{"compound": "thermal ALD of CoAl on Al/Co-terminated CoAl(110) from CoCp2, then AlH(CH3)2", "system": "doses: 10 Pa for 2 s then 100 Pa for 10 s, with 5 s purges", "method": "a mean-field microkinetic model on r2SCAN+rVV10//rev-vdW-DF2 (worse than guessing on published processes)", "remark": "this model missed its lab check; the model has no sink for the precursor's carbon, so any that stays limits growth; the slab's lower magnetic state isn't used; no growth of CoAl, with solid C favoured; that may be false, as this functional puts deposition too far uphill", "net Al GPC at 100 °C [atoms/nm²]": 0.00, "net Co GPC at 100 °C [atoms/nm²]": 0.00}
{"compound": "thermal Al3Sc ALD (starting surface: Al/Sc-terminated Al3Sc(111), precursor order: ScCl3, AlH3(N(CH3)3))", "system": "doses: 10 Pa for 2 s then 100 Pa for 10 s, with 5 s purges", "method": "a mean-field microkinetic model on optB88-vdW//rev-vdW-DF2 (worse than guessing on published processes)", "remark": "this model missed its lab check; some by-products' volatility is assumed; saturation is unsure, as dense layers rebuild the surface; the cycles deposit an excess of the co-reactant's metal; the co-reactant alone keeps depositing its own metal", "net Al GPC at 100 °C [atoms/nm²]": 29000, "net Sc GPC at 100 °C [atoms/nm²]": 0.00, "net Al GPC at 200 °C [atoms/nm²]": 1.8e+06, "net Sc GPC at 200 °C [atoms/nm²]": 0.054}
{"compound": "TiAl thermal ALD (Ti(CH3)Cl3 → AlH(CH3)2) on Al-terminated gamma-TiAl(110)", "system": "doses: 10 Pa for 2 s then 100 Pa for 10 s, with 5 s purges", "method": "a mean-field microkinetic model on r2SCAN+rVV10//rev-vdW-DF2 (worse than guessing on published processes)", "remark": "this model missed its lab check; growth from the precursor alone may be false; the model has no sink for the precursor's carbon, so any that stays limits growth; some by-products' volatility is assumed; saturation is unsure, as dense layers rebuild the surface; the slab's lower magnetic state isn't used; no growth of TiAl, with solid TiC favoured; that may be false, as this functional puts deposition too far uphill; not yet steady", "net Al GPC at 100 °C [atoms/nm²]": -0.0051, "net Ti GPC at 100 °C [atoms/nm²]": 0.00}
{"compound": "thermal ALD of Al3Ti on Al-terminated Al3Ti(110) from Ti(N(CH3)2)4, then Al(N(CH3)2)3, then H2", "system": "doses: 10 Pa for 2 s then 100 Pa for 10 s then 100 Pa for 10 s, with 5 s purges", "method": "a mean-field microkinetic model on optB88-vdW//rev-vdW-DF2 (worse than guessing on published processes)", "remark": "this model missed its lab check; the model has no sink for the precursor's carbon, so any that stays limits growth; saturation is unsure, as dense layers rebuild the surface; no growth of Al3Ti, with solid AlN favoured; that may be false, as this functional puts deposition too far uphill; not yet steady", "net Al GPC at 400 °C [atoms/nm²]": 0.44, "net Ti GPC at 400 °C [atoms/nm²]": 0.00}
{"compound": "thermal ALD of NiAl on Al/Ni-terminated NiAl(110) from Ni(EtCp)2, then Al(C2H5)3", "system": "doses: 10 Pa for 2 s then 100 Pa for 10 s, with 5 s purges", "method": "a mean-field microkinetic model on rev-vdW-DF2 (worse than guessing on published processes)", "remark": "this model missed its lab check; growth from the precursor alone may be false; the model has no sink for the precursor's carbon, so any that stays limits growth; no growth of NiAl, with solid C favoured; that may be false, as this functional puts deposition too far uphill; not yet steady", "net Al GPC at 200 °C [atoms/nm²]": 0.00, "net Ni GPC at 200 °C [atoms/nm²]": 0.00, "net Al GPC at 300 °C [atoms/nm²]": 0.13, "net Ni GPC at 300 °C [atoms/nm²]": 0.00}
{"compound": "thermal ALD of CuAl2 on Al-terminated θ-CuAl2(001) from Cu(P(CH3)3)Cp, then Al(CH3)3, then H2", "system": "doses: 10 Pa for 2 s then 100 Pa for 10 s then 100 Pa for 10 s, with 5 s purges", "method": "a mean-field microkinetic model on optB88-vdW//rev-vdW-DF2 (worse than guessing on published processes)", "remark": "this model missed its lab check; the precursor already loosens a ligand as it lands; the model has no sink for the precursor's carbon, so any that stays limits growth; saturation is unsure, as dense layers rebuild the surface; no growth of CuAl2, with solid C favoured; that may be false, as this functional puts deposition too far uphill; not yet steady", "net Al GPC at 200 °C [atoms/nm²]": 0.00, "net Cu GPC at 200 °C [atoms/nm²]": 0.013}
{"compound": "thermal ALD, film: RuAl, starting surface: RuAl(100), Al-terminated, pulse sequence: RuCl4, AlCl3, H2", "system": "doses: 10 Pa for 2 s then 100 Pa for 10 s then 100 Pa for 10 s, with 5 s purges", "method": "a mean-field microkinetic model on rev-vdW-DF2 (worse than guessing on published processes)", "remark": "this model missed its lab check; growth from the precursor alone may be false; by-products leave only because the model's crowding weakens their binding; unlimited, CVD-like growth from an endless supply of gas, off the film's composition; the outcome rests on a by-product's vapour pressure, which is very unsure", "net Al GPC at 400 °C [atoms/nm²]": 0.00, "net Ru GPC at 400 °C [atoms/nm²]": 6.5}
{"compound": "RhAl-on-RhAl(110) thermal ALD (Al/Rh-terminated starting surface, RhH(PF3)4 pulse, then AlI3 pulse, then H2 pulse)", "system": "doses: 10 Pa for 2 s then 100 Pa for 10 s then 100 Pa for 10 s, with 5 s purges", "method": "a mean-field microkinetic model on r2SCAN+rVV10//rev-vdW-DF2 (worse than guessing on published processes)", "remark": "this model missed its lab check; growth from the precursor alone may be false; unlimited, CVD-like growth from an endless supply of gas, with solid Rh2P favoured", "net Al GPC at 300 °C [atoms/nm²]": 0.24, "net Rh GPC at 300 °C [atoms/nm²]": 0.24}
{"compound": "thermal ALD of IrAl on Al/Ir-terminated IrAl(110) from IrCp(CO)2, then Al(CH3)3, then H2", "system": "doses: 10 Pa for 2 s then 100 Pa for 10 s then 100 Pa for 10 s, with 5 s purges", "method": "a mean-field microkinetic model on optB88-vdW//rev-vdW-DF2 (worse than guessing on published processes)", "remark": "this model missed its lab check; the model has no sink for the precursor's carbon, so any that stays limits growth; self-limited growth, with solid C favoured", "net Al GPC at 300 °C [atoms/nm²]": 3.1, "net Ir GPC at 300 °C [atoms/nm²]": 3.2, "net Al GPC at 400 °C [atoms/nm²]": 8.6, "net Ir GPC at 400 °C [atoms/nm²]": 6.7}
{"compound": "thermal ALD of Al3Ta on Al-terminated Al3Ta(110) from Ta(CH3O)5, then Al(N(CH3)2)3, then H2", "system": "doses: 10 Pa for 2 s then 100 Pa for 10 s then 100 Pa for 10 s, with 5 s purges", "method": "a mean-field microkinetic model on optB88-vdW//rev-vdW-DF2 (worse than guessing on published processes)", "remark": "this model missed its lab check; the model has no sink for the precursor's carbon, so any that stays limits growth; saturation is unsure, as dense layers rebuild the surface; no growth of Al3Ta, with solid TaC favoured; that may be false, as this functional puts deposition too far uphill; not yet steady", "net Al GPC at 400 °C [atoms/nm²]": -0.085, "net Ta GPC at 400 °C [atoms/nm²]": 0.066}